DFT results

[DFT-HSE06] ordered Ta1.75Nb0.25C (P3m1), neutral vacant tantalum site (site 2 of 7), 48-atom simulation cell: computed gap between filled and empty levels = 0.000 eV